Calculated properties

At the PBEsol on r2SCAN+rVV10 geometries level, rutile-type TiO₂ with 1 substitutional Zn on the Ti sublattice and 1 vacancy on the O sublattice per 8-formula-unit cell (lowest-energy config. found, stress = 0, SG Cm, ideal rutile axes, a ≤ b) (remark: not checked against measurements) shows an average Born effective charge of Zn along the a axis of 2.47 e, a mean Born charge of zinc in the b direction of 2.47 e, an average c-axis Born charge of zinc of 2.36 e, an average Born effective charge of Ti along the a axis of 5.57 e, a mean Born charge of titanium in the b direction of 5.57 e and an average c-axis Born charge of titanium of 6.49 e. At the PBEsol on r2SCAN+rVV10 geometries level, Zn/Sb co-substituted anatase TiO₂ with 1 Zn and 2 Sb on the Ti sublattice per 8 f.u. (most stable configuration found, fully relaxed cell, P2 symmetry, ideal anatase axes with a ≤ b) (remark: not checked against measurements) shows an average Born effective charge of Zn along the a axis of 2.65 e, a mean Born charge of zinc in the b direction of 2.65 e, an average c-axis Born charge of zinc of 2.65 e, an average Born effective charge of O along the a axis of -2.67 e, a mean Born charge of oxygen in the b direction of -2.67 e and an average c-axis Born charge of oxygen of -2.39 e. According to PBEsol on r2SCAN+rVV10 geometries, rutile TiO2 with 1 Zn for Ti and 1 W for Ti in 8 formula units (lowest arrangement found, stress-free, space group Cm, the ideal rutile cell's axes a ≤ b) (remark: not checked against measurements; functionals give different space groups) has an average Born effective charge of Zn along the a axis of 2.43 e, a mean Born charge of zinc in the b direction of 2.43 e, an average c-axis Born charge of zinc of 2.97 e, an average Born effective charge of O along the a axis of -2.93 e, a mean Born charge of oxygen in the b direction of -2.93 e and an average c-axis Born charge of oxygen of -3.20 e.